First-principles data

Cu (111), bare, reaction MoO2Cl2 → MoO2Cl* + Cl* at a full inhibitor layer of acetic acid (bound by AcOH → C2H3O2* + ½ H2; 6.7 per nm²), less one molecule per cell,, 1.48 nm² slab cell, gas phase at 10 Pa by transition-state theory on optB88-vdW//r2SCAN+rVV10 (remark: not checked against measurements; from a constrained structure, not a true saddle; the inhibitors move aside, over an unknown barrier; the top is only an upper limit; the top may be a constrained point on the way into the layer; with estimated vibrations) -> log10(k_−1/s⁻¹) for the reverse step at 400 °C 7.4